Relaxed structures from a DFT study of Al on La's site next to Sr on La's site in La2O3 (P-3m1)

They can include metastable forms, forms that only their symmetry keeps from distorting, and reference structures, such as a clean host or a free molecule. Many lattices were held, and may come from another functional. Learned potentials proposed many of the starting structures, and made any amorphous part.

A supercell with the defect (1 Al, 46 La, 72 O and 1 Sr atoms, net moment 1 μB), relaxed in HSE06:
120
Lattice="0 13.6321 0 11.8057 -6.816 0 0 -6.816 -12.254" pbc="T T T"
O 7.876 -6.835 -12.238
O 9.826 -3.434 -12.238
O 1.987 -3.246 -12.174
O 7.86 -0.037 -12.241
O 5.91 3.395 -12.236
O 4.266 -6.949 -12.137
O 11.476 -0.211 -12.13
La 11.779 -11.413 -10.817
La 9.854 -7.967 -10.766
La 3.967 -4.636 -10.787
La 5.867 -1.147 -10.759
La 7.865 2.236 -10.751
La 3.98 2.309 -10.761
La 1.945 5.692 -10.79
La 5.925 -7.965 -10.728
La 7.872 -4.586 -10.736
La 11.751 -4.505 -10.743
La 9.795 -1.143 -10.732
La 1.947 -1.034 -10.747
O 1.958 -5.678 -10.173
O 3.883 -2.32 -10.173
O 7.933 -9.147 -10.1
O 9.848 -5.689 -10.084
O 0.02 -2.294 -10.142
O 7.784 -2.334 -10.099
O 5.898 1.122 -10.104
O 1.953 1.216 -10.135
O 9.818 1.161 -10.06
O 3.91 4.537 -10.078
O 5.926 -5.675 -10.033
O 0.001 4.522 -10.045
O 1.979 -1.082 -8.365
O 1.953 5.723 -8.356
O 5.943 -7.959 -8.252
O 9.834 -7.964 -8.347
O 0.002 -4.568 -8.346
O 3.929 -4.575 -8.337
O 7.867 -4.571 -8.286
O 11.79 -4.536 -8.251
O 5.855 -1.147 -8.337
O 9.797 -1.124 -8.27
O 3.949 2.268 -8.331
O 7.858 2.254 -8.28
La 0.006 -2.273 -7.693
La 3.91 -2.306 -7.706
La 5.894 1.113 -7.659
La 1.975 1.169 -7.689
La 9.853 1.153 -7.651
La 7.9 4.519 -7.658
La 0 4.585 -7.665
La 3.906 4.561 -7.671
La 1.952 7.959 -7.675
La 5.892 -5.682 -7.633
La 9.829 -5.708 -7.649
La 7.845 -2.302 -7.646
O 11.8 -6.943 -6.209
O 1.968 -3.361 -6.181
O 2.068 3.512 -6.22
O 7.96 -6.803 -6.073
O 5.81 -3.365 -6.134
O 9.723 -3.366 -6.146
O 3.896 0.04 -6.143
O 7.762 -0.006 -6.07
O 5.88 3.37 -6.088
O 9.896 3.424 -6.143
O 0.027 6.807 -6.14
O 3.927 6.796 -6.112
Sr 11.78 -4.492 -4.843
La 1.942 -1.076 -4.706
La 3.921 2.291 -4.706
La 9.86 -7.928 -4.608
La 7.946 -4.57 -4.567
La 3.942 -4.499 -4.588
La 9.827 -1.157 -4.608
La 5.889 -1.138 -4.615
La 7.82 2.25 -4.593
La 11.795 2.309 -4.587
La 1.963 5.685 -4.611
La 5.905 5.678 -4.613
O 1.931 1.193 -4.075
O 9.833 1.141 -3.971
O 7.867 4.533 -3.969
O 1.967 7.977 -3.954
O 5.908 7.963 -3.961
O 9.916 -5.661 -3.873
O 7.858 -2.291 -3.939
O 11.796 -2.26 -3.922
O 3.843 -2.213 -3.921
O 5.816 1.165 -3.915
O 3.953 4.502 -3.916
O 0.077 11.403 -3.904
Al 1.987 1.184 -2.279
O 5.908 -1.153 -2.212
O 9.834 -1.143 -2.168
O 7.835 2.25 -2.169
O 11.798 2.311 -2.158
O 1.982 5.69 -2.171
O 5.891 5.671 -2.174
O 9.821 5.662 -2.203
O 3.939 9.146 -2.155
O 7.912 -4.575 -2.135
O 1.975 -0.614 -2.075
O 3.549 2.073 -2.083
O 0.549 2.113 -1.748
La 0.007 4.533 -1.571
La 9.959 -5.707 -1.511
La 7.863 -2.287 -1.523
La 3.89 -2.142 -1.513
La 5.804 1.107 -1.509
La 9.828 1.149 -1.534
La 3.938 4.507 -1.549
La 7.873 4.534 -1.538
La 1.968 7.982 -1.541
La 5.908 7.966 -1.53
La 0.033 11.472 -1.499
O 9.938 -3.469 -0.094
O 5.772 3.319 -0.113
O 1.952 10.421 -0.108
O 0.018 6.812 -0.019
O 3.92 6.823 -0.011
